Simulation summary

crystal	space group	system	theory	r_min(As–Al), charge state q = -2 [Å]	As dopant offset from the lattice site at q = -2 [Å]
alpha-AlF3	R-3c	As on F's site	HSE06 hybrid DFT	2.28	1.06